{"compound": "vacancy-ordered double perovskite Cs2SnCl6 (111)", "system": "11.9 Å thick film", "method": "DFT (LDA)", "remark": "doubtful: it includes the strain energy of another functional's geometry", "surface formation energy [J m⁻²]": 0.14}
{"compound": "orthorhombic TiNiSi2 (100)", "space_group": "Pmn2_1", "system": "3.8 Å thick film", "method": "DFT (LDA)", "surface formation energy [J m⁻²]": 1.85}
{"compound": "rhombohedral HfZrCN (11-20)", "space_group": "R3m", "system": "9.7 Å thick film", "method": "PET-OMAD-S (machine-learned potential)", "surface formation energy [J m⁻²]": 3.27}
{"compound": "tetragonal LiSc (100)", "space_group": "P4/nmm", "system": "9.6 Å thick film", "method": "MACE-MPA-0 (machine-learned potential)", "surface formation energy [J m⁻²]": 0.87}